Simulation summary

Within rVV10, a two-dimensional structure of CoSe2 (P-3m1) (thickness of 2 layers) is found to have an energy of cleavage of 0.79 J/m^2.
A two-dimensional structure of PbClI (P3m1) (thickness of 4 layers) was studied in HSE12 (remark: doubtful), where its E_vac − E_VBM equals 7.01 eV.
A (111)-oriented film of SrTl3 (≈8-Å-thick layer) was studied in r²SCAN (remark: doubtful: the k-mesh, or the interpolation on it, may be too coarse), where its density of states N(E) averaged over approximately E_F ± 0.2 eV equals 0.662 states/eV per atom.
Within r2SCAN+rVV10, substitutional Si on the Al site (SiAl) (site 2 of 2) in ordered Sc0.625Al0.375N (P4mm) (doped with 16.7% silicon) is found to have a calculated widest band gap in the vicinity of the Fermi level of 0.801 eV and a calculated electronic gap between occupied and empty levels of 0.000 eV.